First-principles data

rVV10 predicts that B2 MnPd (remark: not the ground state) has a density of states within about 0.2 eV of the Fermi level of 0.602 states/eV per atom, a spin polarisation near the Fermi level of -55.34 % and a largest spin moment on one atom of 3.894 μB. When MnPd (CuAuI type, P4/mmm) is measured, the ordered moment is 4.4 μB (for Mn, 298 K, neutron diffraction).